Computed values

We ran r²SCAN+rVV10 on W(110) (Im-3m) deposited on TaRu(110) (P4/mmm), fit 4 and found that its work of separation is 6.19 J/m², its shortest distance across is 2.59 Å and its contact potential is 0.163 eV.
When PtSeS on MoS2 is calculated with r²SCAN+rVV10 with HSE06 band edges (remark: this method failed a lab check: barrier for holes), the hole barrier from the lower sheet into the upper is 0.449 eV.
When CoPt(100) (P4/mmm) deposited on ZrPtGe(100) (Pnma) is calculated with r²SCAN+rVV10, the work of separation is 5.32 J/m², the shortest distance across is 2.61 Å and the contact potential is 1.10 eV.
We ran r²SCAN+rVV10 on Nb(110) (Im-3m) deposited on BaTiO₃(010) (Amm2) (remark: this method failed a lab check: work of separation) and found that its work of separation is 2.09 J/m².
We ran r²SCAN+rVV10 on CdS(110) (F-43m) deposited on Sr₂NI(10-14) (R-3m) and found that its work of separation is 0.691 J/m², its shortest distance across is 2.29 Å and its interface dipole is 1.42 eV.
When a Cr₃Ir gate electrode on a-Al₂O₃ is calculated with r²SCAN with HSE06 band edges (remark: a learned potential made the glass; doubtful), the hole barrier is 4.02 eV.
We ran HSE06 with spin–orbit coupling on the InAs₁₋ₓPₓ (x = 0.5625)/InₓGa₁₋ₓAs (x = 0.75) heterojunction, pseudomorphic on InAs₀.₄₃₇₅P₀.₅₆₂₅(001) and found that its electron barrier from the first layer into the second is -0.239 eV, its hole barrier from the first layer into the second is -0.215 eV, its theoretical first layer's gap is 0.876 eV and its theoretical second layer's gap is 0.422 eV.
When InTe(100) (Fm-3m) deposited on Cu(111) (Fm-3m), fit 3 is calculated with r²SCAN+rVV10, the work of separation is 1.65 J/m², the shortest distance across is 2.65 Å and the contact potential is -0.492 eV.
When P63/mmc Zr(0001) on Cmcm YSi(001), fit 4 is calculated with r²SCAN+rVV10, the work of separation is 2.68 J/m², the shortest distance across is 2.73 Å and the contact potential is 1.18 eV.
When P-3m1 Ba3MgNb2O9(11-20) on P42/mnm MnF2(110), fit 2 is calculated with r²SCAN+rVV10 with HSE06 band edges, the valence offset (film less substrate) is -0.608 eV and the conduction offset (film less substrate) is -1.17 eV.
When the Li₂CN₂(101) (I4/mmm)/SiO₂(100) (I-42d) heterojunction is calculated with r²SCAN+rVV10 with HSE06 band edges, the valence offset (film less substrate) is 2.33 eV and the conduction offset (film less substrate) is -0.578 eV.
When RbF(100) (Fm-3m) deposited on BaHfN₂(001) (P4/nmm) is calculated with r²SCAN+rVV10, the work of separation is 0.841 J/m², the shortest distance across is 2.67 Å and the interface dipole is -0.702 eV.
When OsAl₂(001) (I4/mmm) deposited on BaS(100) (Fm-3m), fit 2 is calculated with r²SCAN+rVV10, the work of separation is 0.824 J/m², the shortest distance across is 2.48 Å and the interface dipole is 1.09 eV.
When PrCd(110) (Pm-3m) deposited on ZnSe(110) (F-43m) is calculated with r²SCAN+rVV10 (remark: this method failed a lab check: work of separation), the work of separation is 1.62 J/m².
When the AgInO₂(01-12) (R-3m)/GaO₂H(100) (Pnma) heterojunction is calculated with r²SCAN+rVV10 with HSE06 band edges, the valence offset (film less substrate) is 1.99 eV and the conduction offset (film less substrate) is -1.91 eV.
We ran r²SCAN on the (102) surface plane of NiUAs₂ (P4/nmm) and found that its work function is 3.77 eV.
When the Ba₄Sb₂O(001) (I4/mmm)/ZnSnAs₂(100) (I-42d) heterojunction is calculated with r²SCAN+rVV10 with HSE06 band edges, the valence offset (film less substrate) is 0.288 eV and the conduction offset (film less substrate) is 0.600 eV.
When a CoPt(101) (P4/mmm)/Na₂Te(111) (Fm-3m) stack is calculated with r²SCAN+rVV10 with HSE06 band edges (remark: this method failed a lab check: a barrier's change between two metals on one substrate), the electron barrier is 0.335 eV and the hole barrier is 2.38 eV.
We ran r²SCAN+rVV10 on RuSb₂(101) (Pnnm) deposited on MgTe₂(110) (Pa-3) and found that its work of separation is 1.03 J/m², its shortest distance across is 2.59 Å and its interface dipole is 0.152 eV.
We ran r²SCAN+rVV10 on Na₂Se(111) (Fm-3m) deposited on MoSe₂(0001) (P6₃/mmc) and found that its work of separation is 0.277 J/m², its shortest distance across is 2.97 Å and its interface dipole is -0.532 eV.
When MgAg(110) (Pm-3m) deposited on ZrO₂(001) (P4₂/nmc), fit 2 is calculated with r²SCAN+rVV10 (remark: this method failed a lab check: work of separation), the work of separation is 0.969 J/m².
We ran r²SCAN+rVV10 on W(110) (Im-3m) deposited on Ta₄AlC₃(0001) (P6₃/mmc) and found that its work of separation is 5.51 J/m², its shortest distance across is 2.66 Å and its contact potential is 0.0869 eV.
When the Nb(110)/KBr(001) interface is calculated with r²SCAN+rVV10 with HSE06 band edges, the electron barrier is 1.28 eV.
When Fm-3m Au(100) on Pbca ZnSb(010), fit 2 is calculated with r²SCAN+rVV10 (remark: this method failed a lab check: work of separation), the work of separation is 1.58 J/m².